Calculated properties

| crystal | symmetry | system | functional | remark | result | observed |
|---|---|---|---|---|---|---|
| CsInBiH | P3m1 | (0001) biaxial strain, ε = +2% | MACE-MPA-0 (machine-learned potential) | - | average volume per atom 34.4 Å3/atom | - |
| PtNiAl2 | Pm-3m | - | PET-OMat-S (machine-learned potential) | - | Voigt–Reuss–Hill shear modulus 40.85 GPa; Hill Young's modulus E<sub>H</sub> 113.5 GPa; highest zone-center phonon frequency of the computed cell 350.0 1/cm; E − E(Fm-3m ordering) 13.64 meV atom⁻¹; ν<sub>H</sub> 0.389 | - |
| Cu<sub>3</sub>Fe<sub>2</sub>Co | Pm | - | MACE-MPA-0 (machine-learned potential) | doubtful | average volume per atom 11.8 Å3/atom | - |
| YGe<sub>3</sub> | Cmcm | - | HSE12s | - | computed bandgap 0.00 eV | - |
| CaSnCl4 | C2/m | +1.2% biaxial strain in the (100) plane | r2SCAN+rVV10 | - | unit cell dimension a 13.33 Å; b lattice parameter 4.180 Å; c 7.351 Å; theoretical density 2.899 g/cm3; mean nearest-neighbor separation 2.770 Å; shortest bond length from Ca to its first coordination sphere 2.745 Å | - |
| hexagonal tungsten trioxide | P6/mmm | +1.12% [1-100]/[0001] shear strain | DFT-HSE06 | - | effective mass of electrons 0.28 m0 | unstrained WO3 (P21/c): electron mass = 0.9 m_e (298 K, approximate value) |
| Ca<sub>2</sub>MnO<sub>3</sub> | Immm | uniaxial strain ε = +2.4% along [010] | OFR2 | - | largest atomic spin magnetic moment 4.425 Bohr magnetons | - |
| TiNb<sub>3</sub>CN<sub>3</sub> | R3m | - | DFT-r2SCAN | - | average volume per atom 10.6 Å3/atom | - |
| Nb<sub>5</sub>Au<sub>2</sub> | I4/mmm | - | DFT-PBEsol | - | near-Fermi-level density of states (DOS, window half-width ≈ 0.2 eV) 0.956 states/eV per atom | - |
| Cd3HgZn4Se8 | R3m | at 4.5 GPa | DFT-HSE06 | - | computed bandgap 1.26 eV | - |
| NbAu<sub>2</sub> | P6/mmm | under biaxial strain of -4.5% in the (11-20) plane, other dimensions fixed | DFT (LDA) | - | near-Fermi-level density of states (DOS, window half-width ≈ 0.2 eV) 0.299 states/eV per atom | - |
| silver gallium sulfide | P3m1 | - | DFT-PBEsol | doubtful: the cells may differ in a second way, such as a distortion that only some of them made, so their differences needn't come from the stated change | effective mass of electrons 0.29 m0 | - |
| Sc<sub>9</sub>Al<sub>3</sub>SO<sub>2</sub> | P-3m1 | lattice parameters set to Y<sub>9</sub>Al<sub>3</sub>SO<sub>2</sub> values | AM05 | - | near-Fermi-level density of states (DOS, window half-width ≈ 0.4 eV) 0.991 states/eV per atom | - |
| PbSn<sub>4</sub>MgSe<sub>6</sub> | P2/m | - | DFT-r2SCAN | - | average volume per atom 26.7 Å3/atom | - |
| C<sub>20</sub>H<sub>16</sub>Br<sub>2</sub> | P-1 | under biaxial strain of +1.5% in the (001) plane, other dimensions fixed | r2SCAN+rVV10 | doubtful | effective mass of electrons 1.59 m0 | - |
| Fe<sub>7</sub>Pt | P4/mmm | - | OFR2 | - | E<sub>f</sub> -0.05 eV per atom | - |